Calculated properties

Formula; Space group; Functional; Result
HfSnO4; C2/m; GGA-PBE; "density 6.986 g/cm³; mean distance to the nearest neighbour 2.068 Å; lattice constant a 11.43 Å; lattice constant b 3.993 Å; lattice constant c 8.033 Å; β of the conventional cell 110.5 °"
Ti3W; Fm-3m; GGA-PBEsol; "density 8.554 g/cm³; mean distance to the nearest neighbour 2.743 Å; lattice constant a 6.335 Å; mean distance from W to its 8 nearest neighbours 2.743 Å; mean distance from Ti to its 8 nearest neighbours 2.743 Å"
Rh₂SbSe₈; P1̄, No. 2; GGA-PBEsol; "density 6.884 g/cm³; mean distance to the nearest neighbour 2.498 Å; lattice constant a 6.072 Å; lattice constant b 6.151 Å; lattice constant c 6.213 Å; mean distance from Rh to its 6 nearest neighbours 2.490 Å"
ordered Cs₁.₅Rb₀.₅O; R3̄m, No. 166; GGA-PBEsol; "density 4.298 g/cm³; mean distance to the nearest neighbour 2.780 Å; lattice constant a 8.251 Å; lattice constant c 20.30 Å; mean distance from Cs to its 3 nearest neighbours 2.816 Å; mean distance from Rb to its 3 nearest neighbours 2.731 Å"